{"formula": "Ta6NbWC4N4", "sg": "Fmm2", "case": "under uniaxial strain of +2% in the [010] direction", "xc": "DFT (r2SCAN)", "maximum distance from W to its first-shell neighbors [Å]": 2.244, "average lateral strain [%]": -0.457}
{"formula": "InAl2N3", "sg": "Amm2", "xc": "DFT (PBEsol)", "harmonic mean of the directional hole effective masses [m0]": 0.805}
{"formula": "Zr4N5", "sg": "I4/m", "xc": "DFT (PBEsol)", "E_form [eV per atom]": -1.74}
{"formula": "AuSi4As2", "sg": "C2/m", "case": "on the lattice of AuSi4P2", "xc": "r²SCAN+SOC", "DOS near EF (about ±0.2 eV) [states/eV per atom]": 0.242}